1. HfNAt (Pmmn), sheet, 1 layer: rVV10 electron band mass 0.28 m₀
2. Mo2S3Te (C2/m): HLE17 electron band mass 0.84 m₀
3. HfZrN2O (I4mm): DFT (r2SCAN) (remark: doubtful) electron band mass 0.36 m₀
4. CsKNH5 (Cm): DFT (PBEsol) (remark: doubtful) electron band mass 0.96 m₀
5. magnesium tungstate (I41/a): hybrid DFT (HSE06) electron band mass 1.21 m₀
6. Mg2ZnV2O8 (C2/m): AM05 (remark: doubtful) electron band mass 4.24 m₀
7. CsZnTlF4 (Fmm2): DFT (r2SCAN) electron band mass 0.60 m₀
8. Li2H6S3O (Cm): rev-vdW-DF2 electron band mass 0.56 m₀
9. Nb2W2O11 (R-3m): DFT (LDA) electron band mass 0.60 m₀
10. Zr3Ti2S10 (C2/m): rVV10 electron band mass 0.90 m₀
11. NaH3O2 (Pbca), freestanding sheet, 2 layers: rVV10 (remark: doubtful: two programs disagree under rVV10) electron band mass 0.59 m₀
12. As4S3O (P1): r²SCAN+D3(BJ) electron band mass 0.49 m₀